Within ωB97M-V//r²SCAN+rVV10, BH3-adsorbed α-quartz SiO2 (0001) surface, 9.7 geminal silanol groups/nm² (molecularly adsorbed at 0.70 per nm²) (remark: the same calculation in r2SCAN+rVV10 missed its lab check; counts from the monomer, though the vapour can be largely dimers) is found to have an E_ads (negative for stable adsorption) of -0.81 eV.